Simulation summary

TiWInC (P63mc) by r²SCAN → enthalpy of formation -0.41 eV per atom
YIn₂Te₂S₂ (Cm) by HSE → enthalpy of formation -0.92 eV per atom
VNi (P4/mmm) by GGA-PBEsol → enthalpy of formation -0.20 eV per atom
Ca₂CdSi (Fm3̄m) by TM → enthalpy of formation -0.35 eV per atom